Crystal, Space group, System, Functional, Remark, Result
Ta2VO6, P42/mnm, +1% biaxial strain in the (001) plane, r2SCANh, not the ground state, maximum local spin moment 2.511 μ_B; median energy of optical transitions 6.215 eV
InFeGaF6, C2, spins parallel, HISS, -, maximum local spin moment 3.504 μ_B